DFT results

hydrogen interstitial defect in amorphous In-Ga-Zn oxide of metal composition In:Ga:Zn = 3:2:1, model 1 (174 atoms/cell) by DD-PBE0 (remark: a learned potential made the glass; the activation energy is too high, to judge by measurements) => activation energy for long-range migration out of the deepest trap site, charge +1 1.21 eV
InGaZnO₄ (P2/m), Rh_Ga, Ga and Zn ordered in rows, charge -1, spin 1/2, about Cs symmetry, nucleus: O with 2 Ga at 1.87 to 2.15 Å and 2 Zn at 1.99 Å, 3.67 Å from the atom with the most spin by DD-PBE0 on HSE06 geometries => isotropic ¹⁷O HFCC -8.36 MHz, axial component of the ¹⁷O hyperfine tensor, (A∥ − A_iso)/2 -1.13 MHz, e²qQ/h for ¹⁷O -2.57 MHz, N↑ − N↓ in the atom's Voronoi cell 0.008 electrons
formation of the [Ge(H₂PO₄)₂(OH)₃]⁻ anion by H⁺ release from aqueous [Ge(H₂PO₄)₂(OH)₂(H₂O)], ligand, in any protonation state: phosphate by r2SCAN-D4/SMD//B3LYP-D4 with no outer waters and a literature proton hydration energy (remark: the same calculation in ωB97M-V/SMD missed its lab check; the method's mean absolute error on like measurements is 4.0 log units) => acid dissociation constant (pKa) at 25 °C -3.4
uncovered (110) face of molybdenum, surface Mo atom (bonded to 10 Mo, and to B of the adsorbate; level with the adsorbate-free surface's top heavy atom) beside the adsorbed product of the step B2H6 → H* + B2H5* (B2H6 dissociates at its B-H bond), adsorbed at an areal density of 0.89/nm² by r2SCAN+rVV10 (remark: the product may have lower forms) => shortest Mo-Mo bond distance 2.67 Å, max. Mo-Mo bond distance 3.16 Å, Mo–B bond length to the adsorbate 2.35 Å
Ta₂C (P3̄m1), Mg_Ta by PBEsol on r2SCAN geometries (remark: not checked against measurements) => solution energy of Mg relative to bulk Mg and bulk Ta 2.51 eV
Ru(0001), with a quarter layer of O in hcp hollows (2×2), Si atom (bonded to 2 F, and to O and Ru of the surface) of intact adsorbed SiF2, coverage 0.99 per nm² by r2SCAN ΔSCF on r2SCAN+rVV10 geometries (remark: its lab check passed, but had no case like this; a bond of the surface opens) => Si 2p3/2 core-level binding energy relative to E_F (calibrated against one experimental peak) 100.93 eV
otherwise H-terminated 4H-SiC(0001̄) with bilayer steps, reaction Si2H6(g) → SiH3* + SiH3* (dissociative adsorption; SiH3 goes to the C atom and SiH3 to the Si atom) at an atom of a step's edge and the lower terrace's nearest (bare Si and bare C), in-plane supercell area 2.62 nm² by r2SCAN+rVV10 (remark: not checked against measurements) => E_ads before reaction (negative = bound) -0.25 eV, reaction energy relative to the separated reactants -2.40 eV
RhAl (Pm3̄m), vacancy-mediated migration of Zn, on the Al sublattice, in a pair with one Al vacancy by DFT-r2SCAN (remark: this method missed its lab check) => E_a for diffusion at constant c_v 2.25 eV